Calculated properties

| crystal | symmetry | system | theory | result |
|---|---|---|---|---|
| one Cd atom on a free-standing 1H-MoSe2 sheet missing one complete MoSe_6 trigonal prism | - | as adsorbed | r2SCAN+rVV10 | net Bader charge of Cd 0.03 e; local magnetic moment on the Cd atom from Hirshfeld partitioning 0.03 Bohr magnetons; total spin moment M_tot 2 Bohr magnetons; shortest cadmium–molybdenum distance 3.08 angstrom |
| Mo3Si | No. 223 | vacancy-mediated migration of Cd, on the Mo sublattice, in a pair with one Mo vacancy | r2SCAN meta-GGA | Q_Bader(Cd), lowest-energy state 0.15 e; magnetic moment of the cadmium atom in the minimum-energy configuration 0 Bohr magnetons; relaxation volume in the lowest-energy state -1.7 Å³; nearest cadmium-silicon separation in the lowest-energy state 2.64 angstrom; nearest cadmium-molybdenum separation in the lowest-energy state 2.87 angstrom |
| CdTe | - | (In_Cd–V_Te) defect complex, charge +1, atom: Cd with 3 Te at 2.76 to 2.77 Å, 3.5 Å from the defect | r2SCAN meta-GGA | ground-state Bader charge of Cd 0.57 e; Bader charge difference Δq of Cd (defective minus pristine crystal) -0.03 e |
| Ni3Si | Pm-3m | Cd migration by the vacancy mechanism, on Ni's site, paired with a vacancy of Ni | r2SCAN meta-GGA | QTAIM (Bader) net atomic charge of Cd at the saddle point 0.18 e; Cd magnetic moment at the saddle point 0 Bohr magnetons; V_rel (saddle point) 8.1 Å³; d_min(Cd-Ni) at the TS 2.48 angstrom; d_min(Cd-Si) at the TS 2.65 angstrom |
| Nb4N3 | No. 139 | point defect Cd_Nb, lowest-energy inequivalent site | r2SCAN meta-GGA | Cd Bader charge 0.59 e; μ(Cd) 0 Bohr magnetons; relaxation volume ΔV_rel 3.7 Å³; closest Cd-N contact 2.33 angstrom; closest Cd-Nb contact 2.83 angstrom |